{"formula": "NaCuHgSnSe₄", "sg": "I4̄", "case": "under biaxial strain of -1.2% in the (110) plane", "xc": "DFT-r2SCAN", "remark": "without LO-TO splitting", "highest zone-center phonon [cm-1]": 238}
{"formula": "Mg₃Ti₂", "sg": "R3̄m", "xc": "SevenNet-l3i5 (machine-learned potential)", "remark": "without LO-TO splitting", "highest zone-center phonon [cm-1]": 246}
{"formula": "Sr₂AuAs", "sg": "Fm3̄m", "case": "lattice fixed to that of Ca₂AuAs", "xc": "DFT-PBEsol", "remark": "without LO-TO splitting", "highest zone-center phonon [cm-1]": 164}
{"formula": "InAlS₃", "sg": "Cc", "xc": "DFT-PBEsol", "remark": "without LO-TO splitting", "highest zone-center phonon [cm-1]": 487}
{"formula": "ordered CsLaZn₀.₅Cd₀.₅Se₃", "sg": "Amm2", "xc": "DFT-r2SCAN", "remark": "without LO-TO splitting", "highest zone-center phonon [cm-1]": 228}
{"formula": "Hg4CdSeTe4", "sg": "R3m", "case": "on the lattice of Hg4ZnSeTe4", "xc": "PET-OMAD-S (machine-learned potential)", "remark": "without LO-TO splitting", "highest zone-center phonon [cm-1]": 171}
{"formula": "Li₂MgGeTe₄", "sg": "I4̄", "xc": "DFT-r2SCAN", "remark": "without LO-TO splitting", "highest zone-center phonon [cm-1]": 328}
{"formula": "CdLaPt2Al2", "sg": "P-3m1", "xc": "DFT-HSE06", "remark": "without LO-TO splitting", "highest zone-center phonon [cm-1]": 300}
{"formula": "VCo₃S₄", "sg": "P4̄3m", "xc": "DFT-PBEsol", "remark": "without LO-TO splitting", "highest zone-center phonon [cm-1]": 474}
{"formula": "Sc2TiO5", "sg": "Cmcm", "xc": "DFT-PBEsol", "remark": "without LO-TO splitting", "highest zone-center phonon [cm-1]": 763}
{"formula": "SnB₂O₃H₂", "sg": "P31m", "xc": "rVV10", "remark": "without LO-TO splitting", "highest zone-center phonon [cm-1]": 2234}
{"formula": "ordered Sb₂Se₂Te₀.₅S₀.₅", "sg": "P2/m", "case": "under biaxial strain of -0.5% in the (001) plane", "xc": "rVV10", "remark": "without LO-TO splitting", "highest zone-center phonon [cm-1]": 192}
{"formula": "ZrTe", "sg": "P-6m2", "xc": "PET-MAD-S 1.6 (machine-learned potential)", "remark": "without LO-TO splitting", "highest zone-center phonon [cm-1]": 205}
{"formula": "ordered Cd₀.₂₅Hg₀.₂₅Zn₀.₅Se", "sg": "R3m", "xc": "DFT-r2SCAN", "remark": "without LO-TO splitting", "highest zone-center phonon [cm-1]": 224}
{"formula": "ordered In₀.₇₅Ga₀.₂₅P₀.₇₅Sb₀.₂₅", "sg": "R3m", "case": "uniaxially strained by +3% along [11̄00]", "xc": "DFT-r2SCAN", "remark": "without LO-TO splitting", "highest zone-center phonon [cm-1]": 349}
{"formula": "ZrSi₃CGe₃", "sg": "Pmm2", "xc": "MACE-MPA-0 (machine-learned potential)", "remark": "without LO-TO splitting", "highest zone-center phonon [cm-1]": 577}